At the LAK with a full core hole on r2SCAN geometries level, an O atom (neighbours Ga at 1.76 Å (which has 3 O), In at 2.06 Å (6 O), Zn at 2.17 Å (5 O); 3.11 Å from the defect) at an O vacancy (charge +2; the missing O was bonded to 2 In and 2 Ga; nearest metals Ga at 2.4 Å, In at 2.5 Å, Ga at 2.6 Å, In at 2.9 Å and In at 3.6 Å) in amorphous In-Ga-Zn oxide (In:Ga:Zn = 2:3:1) (1 eV broadening, energy scale calibrated to ZnO's measured peak) (remark: such values missed their lab check; a learned potential made the glass) shows an O K-edge absorption onset at a cross section of 0.25 Mb of 530.18 eV, a centroid energy of the O K-edge absorption spectrum between 528 and 548 eV of 538.56 eV, an O K-edge XAS peak position (1st of 5 peaks) of 530.6 eV, an E_peak (O K-edge XAS, 2nd of 5 peaks) of 534.2 eV, an O K-edge absorption peak energy (3rd of 5 peaks) of 535.8 eV and a 4th peak energy in O K-XANES (of 5 peaks) of 537.7 eV.
According to HSE06 (partly with r2SCAN force constants) + T-matrix and Boltzmann transport, C on In's site in wurtzite InN (space group P63mc) (charge +1, C relaxed off the site, no free-carrier scattering, 1e20 defects/cm³) (remark: the same calculation in r2SCAN missed its lab check on dopants that give free carriers; from a small supercell, whose images affect the defect strongly; rough, as an atom is too loosely held to be harmonic) has an average phonon-defect scattering rate at 0.5 THz due to the mass difference only of 0.014 ns⁻¹, an average phonon-defect scattering rate at 1 THz due to the mass difference only of 0.21 ns⁻¹, an average phonon-defect scattering rate at 1.5 THz due to the mass difference only of 0.94 ns⁻¹, an average phonon-defect scattering rate at 2 THz due to the mass difference only of 2.7 ns⁻¹, an average phonon-defect scattering rate at 3 THz due to the mass difference only of 18 ns⁻¹ and an average phonon-defect scattering rate at 4 THz due to the mass difference only of 47 ns⁻¹.
At the PBEsol + non-self-consistent spin-orbit coupling on rescaled r2SCAN geometries level, a free-standing 1.03 nm thick (0001) film of Pd2Al3 (space group P-3m1) (10 atomic layers, both faces Al-terminated and cut 1.02 Å above the next Pd layer, 300 K, current along [1-100]) (remark: not checked against measurements) shows a G_ball/W (ΔEF = -0.2 eV) of 7.98 G₀/nm, a G_ball/W (ΔEF = -0.1 eV) of 7.01 G₀/nm, a G_ball/W (ΔEF = +0.1 eV) of 7.01 G₀/nm and a G_ball/W (ΔEF = +0.2 eV) of 7.02 G₀/nm.
At the r2SCAN+rVV10 level, calcium and hafnium co-doped Al0.75Sc0.25N, rocksalt phase, at 4.17% and 4.17% of the cation sites, respectively (unstressed, disorder represented by a single Al32Sc12Hf2Ca2N48 quasirandom cell) shows an ECN of Hf of 5.9, an average bond length of Hf of 2.149 angstrom, an ECN of N of 5.7 and an average bond length of N of 2.100 angstrom.
According to RPBE on rescaled r2SCAN geometries, cubic ScAl2 (space group #227) (remark: not checked against measurements) has a bulk ballistic G/A along [011] (T = 300 K) of 0.533 ×10¹⁵ S/m².
At the optB88-vdW//rev-vdW-DF2 level, the MeCp-forming step cyclo[C(CH3)(SiI)CHCHCHCH]* → MeCp* + SiI* on Sc/Si-terminated ScSi (010) (axis lengths c < a < b) (remark: the same calculation in rev-vdW-DF2 missed its lab check; the path may rise further; the barrier may be far too high, as the path may not begin at the reactant's lowest pose; only an estimate, as no saddle converged; further bonds break past the saddle) shows a forward activation barrier from the adsorbed reactant of 0.81 eV.
At the HSE06 ΔSCF on r2SCAN+rVV10 geometries level, a surface O atom (bonded to H and 2 La; accepting an H bond from N; 0.1 Å above the adsorbate-free surface's top heavy atom) beside intact adsorbed aniline on La2O3(0001) (hexagonal, hydroxylated, 10.0 OH/nm²) (adsorbed at a surface density of 0.83 × 10¹⁴ per cm²) (remark: its lab check passed, but had no case like this; one of several forms of this termination; the surface is metastable, as it has a lower form; a bond of the surface opens; a little less sure, as it converged slowly) shows an O 1s binding energy (referenced to the vacuum level of the adsorbate-free surface, calibrated to one measured line) of 534.51 eV.
According to r2SCAN+rVV10 on rev-vdW-DF2 geometries, an ordered monolayer of the phosphonic acid C12H11O3P (R-PO(OH)2 → RPO3H* + ½ H2, R = biphenyl-4-yl) on Pt(111) (clean surface) (molecules packed at 4.28 per nm², 2 to a cell) (remark: this kind of calculation missed its lab check; such changes were mostly too negative) has a work function change upon coating of -2.09 eV.